DFT results

* Au-In-Ga compound Au4InGa2 (R-3m, #166), (10-11) slab, 3.6 Å thick film: LDA calculated bandgap energy 0.00 eV
* hexagonal tungsten mononitride (P-6m2, #187), Se_N, 1 in every 18 substituted: r2SCAN DOS within ~0.4 eV of E_F 0.478 states/eV per atom
* Au-Sn-Bi compound Au3Sn2Bi (P2_1/m, #11), (1 0 0) slab, 14.4 Å thick film: r2SCAN surface formation energy 0.45 J m-2
* Ti5C4O (Immm, #71): HSE06 DOS within ~0.2 eV of E_F 0.195 states/eV per atom
* InGaSSe (Cm, #8), atomically thin sheet, 2L: r2SCAN+D4 (remark: doubtful) valence band maximum below the vacuum level 5.70 eV
* Zr-Ag-Al compound Zr12AgAl3 (P4/mmm, #123), neutral Ag_Zr (site 2 of 5), 32 atoms per supercell, pure elements as reference: PET-OMat-S (machine-learned potential) E_form 0.38 eV
* α-iron(1 1 0), 11.8 Å thick film: PBEsol magnetic moment per atom 2.25 μB per atom
* MgCu2P2O8 (P1, #1), Ge_P (site 2 of 2), 1 in every 8 substituted: B3LYP net spin magnetisation per cell 1 μ_B, maximum atom-resolved spin moment 0.770 μ_B